Within r2SCAN+rVV10, a free-standing (010) slab of polar orthorhombic (Pca21) ZrO2 with 6 cation layers (c-axis polarization, 2 NH3 added to each side of the slab, in-plane cell area 27 Å²) (remark: not checked against measurements) is found to have a change from the bulk in the spacing between cation layers 1 and 2 (counted from the surface, mean of both faces) of -0.9 %, a change from the bulk in the spacing between cation layers 2 and 3 (counted from the surface, mean of both faces) of 0.2 % and a change from the bulk in the spacing between cation layers 3 and 4 (counted from the surface, mean of both faces) of -0.2 %.

an unsupported 5-cation-layer HfO2 (101) slab cleaved from the tetragonal P42/nmc phase (atomic oxygen chemisorbed as peroxide, 4 per side in each 45 Å² surface cell, axes of the 3.6 × 3.6 × 5.2 Å cell) was studied in r2SCAN+rVV10 (remark: not checked against measurements; the film left that phase as it relaxed, and what it became depends on the search), where its change from the bulk in the spacing between cation layers 1 and 2 (counted from the face with the higher vacuum level) equals 6.1 %, its change from the bulk in the spacing between cation layers 2 and 3 (counted from the face with the higher vacuum level) equals 5.1 %, its change from the bulk in the spacing between cation layers 3 and 4 (counted from the face with the higher vacuum level) equals 5.2 % and its change from the bulk in the spacing between cation layers 4 and 5 (counted from the face with the higher vacuum level) equals 10.6 %.

Within r2SCAN+rVV10, a free-standing (110) slab of polar orthorhombic (Pca21) Hf0.5Zr0.5O2 with 6 cation layers (P ∥ c, alternating Hf/Zr planes, unpassivated) (remark: this method missed its lab check) is found to have a change from the bulk in the spacing between cation layers 1 and 2 (counted from the surface, mean of both faces) of -18.8 %, a change from the bulk in the spacing between cation layers 2 and 3 (counted from the surface, mean of both faces) of 9.6 % and a change from the bulk in the spacing between cation layers 3 and 4 (counted from the surface, mean of both faces) of -9.8 %.